Computed values

tetragonal chromium monotelluride in I$\bar{4}$m2, No. 119 was studied in PBEsol+SOC (remark: not the ground state), where its DOS near E$_{F}$ (about ±0.4 eV) equals 0.513 states/eV per atom, its highest spin moment of any atom equals 3.589 Bohr magnetons and its largest single-atom μ$_{orb}$ (magnitude) equals 0.025 Bohr magnetons. When CrTe (NiAs type, P63/mmc) is measured, the ordered moment is 2.45 μB (for Cr).

Within HSE, monoclinic Cu$_{2}$SiSe$_{3}$ in Cm, No. 8 (Cm configuration) is found to have a calculated VBM–CBM gap of 0.00 eV.

Within PBEsol+D3(BJ), monoclinic K$_{3}$Ag$_{2}$AuAs$_{2}$ in P2$_{1}$/m, No. 11 (remark: doubtful: it includes the strain energy of another functional's geometry) is found to have a ΔE vs. C2/m order of 4.060 meV per atom.

Within PBEsol+SOC, cubic manganese aluminum in Pm$\bar{3}$m, No. 221 (biaxially strained by +1.6% in the (001) plane) is found to have a DOS near E$_{F}$ (about ±0.2 eV) of 0.974 states/eV per atom, a highest spin moment of any atom of 1.841 Bohr magnetons and a largest single-atom μ$_{orb}$ (magnitude) of 0.034 Bohr magnetons. When unstrained MnAl (τ, P4/mmm) is measured, the ordered moment is 1.94 μB (for Mn).